DFT results

HSE06@PBE run on orthorhombic HfSi₂O₆ (No. 21) finished: calculated Eg^dir = 6.903 eV
GW (G₀W₀@PBE) run on rock-salt CaSe (Fm-3m), +2.25% shear strain between [001] and [110] finished: calculated Eg^dir = 4.568 eV [experiment: unstrained CaSe (NaCl type, Fm-3m): smallest direct gap = 4.9 eV (single crystal, 2 K, direct gap at X point)]